{"compound": "pyrite-type zinc diselenide", "space_group": "Pa-3, no. 205", "method": "DFT (LDA)", "theoretical E_g (direct) [eV]": 0.70}
{"compound": "Ba5O96PbTa36", "space_group": "C2, no. 5", "method": "DFT-r2SCAN", "average volume per atom [Å^3/atom]": 13.1}
{"compound": "Y3Ga5", "space_group": "Pnma", "method": "r2SCAN+rVV10", "crystal elongation from the Wulff construction": 1.02, "flatness of the minimum-surface-energy crystal shape": 1.05, "surface area fraction of the dominant form on the equilibrium crystal shape [%]": 16, "average surface energy γ_avg of the Wulff particle [J m⁻²]": 1.438, "formation energy of a 5 nm nanoparticle [eV per atom]": -0.527, "sphericity of the equilibrium crystal shape": 0.97}
{"compound": "As4HfTa4", "space_group": "I4/m, no. 87", "method": "DFT-r2SCAN", "average volume per atom [Å^3/atom]": 19.0}